Computed values

crystal  space group  method  remark  calculated band gap [eV]
CsWReSiN6  No. 88  HSE06  -  2.01
Th2TiO6  Ccce  HSE06  -  5.22
ReRuB4  No. 51  r²SCAN  -  0.00
CrBO3  R-3c  HSE06  -  4.51
LiZnAlAs2  P-4m2  HSEsol  -  1.79
HoYRu2B4  No. 38  r²SCAN  4f levels left out  0.00
LiGa6Si  Cmc21  HSE06  -  1.27
Ga5Sb4P  I-4  HSE06  -  1.07
BeGa2GeN4  P-42m  r²SCAN  -  2.95
SnMo5O8  No. 14  r²SCAN  -  0.07
bismuth scandate  No. 161  HSEsol  -  4.30
LiYMgWN4  No. 7  PBEsol  -  2.43
SiTe2O8  No. 5  HSE06  -  3.44
La3AlO6  No. 36  HSE06  -  5.84
MgGe3Te4  No. 160  HSE06  -  0.73
Mg2HgZnSb4  P21  HSE06  -  0.47